With r2SCAN shifted to the HSE06 gap, we obtain for BiSnTaO6 [#163] a n_⊥c (λ = 589 nm) of 2.28 and a refractive index at 589 nm for light polarized along c of 2.24. With r2SCAN+rVV10 shifted to the HSE06 gap, we obtain for Fr2YbBr4 [#139] a n_⊥c (λ = 589 nm) of 1.74 and a refractive index at 589 nm for light polarized along c of 1.72. With r2SCAN shifted to the HSE06 gap, we obtain for RbK2HoV2O8 [#164] a n_⊥c (λ = 589 nm) of 1.84 and a refractive index at 589 nm for light polarized along c of 1.91. Calculations on NbPCl10 [#2] with r2SCAN+rVV10 shifted to the HSE06 gap yield a 589 nm refractive index along an indicatrix axis inclined at 8° to b of 2.05, a n(589 nm) at 25° from the a axis of 2.07 and a principal refractive index at 589 nm (axis inclined 18° to c) of 2.08.